Simulation summary

1. Zr$_{2}$OsPtSb$_{2}$ (#11), (10$\bar{1}$) facet: r2SCAN work function φ 3.82 eV
2. WMn$_{3}$B$_{4}$ (#38): r2SCAN formation energy from the elements -0.43 eV per atom
3. CaAl$_{4}$O$_{7}$ (#15): r2SCAN shear modulus G 49 GPa, modulus of elasticity in tension 129 GPa
4. CsTlZrTe$_{3}$ (#14), temperature: 300: Boltzmann equation in PET-MAD, on a structure that the potential relaxed and DFT didn't mean lattice thermal conductivity κ$_{L}$ at 300 K (BTE, machine learning potential) 0.30 W/m-K, phonon thermal conductivity in the direction of highest conductivity at 300 K from Boltzmann transport calculations with an ML potential 0.60 W/m-K, lattice thermal conductivity along the least conductive direction at 300 K (BTE, machine-learned potential) 0.15 W/m-K, κ$_{L}$,max/κ$_{L}$,min at 300 K (MLIP, BTE) 4.13, isotropic average of κ$_{l}$ at 300 K in the absence of isotopic disorder (MLFF-based Boltzmann transport calculation) 0.31 W/m-K, phonon ⟨Γ/ω⟩ at 300 K (MLIP, BTE) 7.04 %